DFT results

Q: What does r2SCAN+rVV10 give for KInAl<sub>2</sub>Cl<sub>8</sub> [R-3]?
A: The energy above hull is 15 meV/atom, the cohesive energy is 3.63 eV/atom and the density is 2.42 g/cm³.

Task: estimate the r2SCAN result for Ca2Pt2Cd [Immm].
Answer: states at Fermi level with spin-orbit coupling 0.40 per eV per atom